Q: What does DFT (PBEsol) give for Ca1 P2 Zn2 (11-20) (P-3m1, no. 164) (4.0 Å thick film)?
A: The specific surface energy is 0.82 J/m².

Q: What does DFT (PBE) give for zinc on the lithium site (Zn_Li) (9-fold site) in ordered Na1.5Li1.5Bi (P-6m2, no. 187) (dopant: Zn, 11.1%) (remark: doubtful)?
A: The net spin magnetic moment per cell is 0.102 Bohr magnetons and the largest on-site spin moment is 0.004 Bohr magnetons.

Q: What does DFT (PBEsol) give for rock-salt BaO (110) (Fm-3m, no. 225) (9.8 Å thick film)?
A: The CBM depth below vacuum is 1.22 eV.
In the lab, BaO (Fm-3m) shows an electron affinity of 1 eV.

Task: estimate the DFT (PBE) result for N substituting for Ge in Si4GeC3 (P-43m) (1 in 4).
Answer: lattice parameter a 4.593 Å, average of the 4 shortest interatomic distances from the doping site 1.940 Å and ΔV/V (per-atom volumes) -5.806 %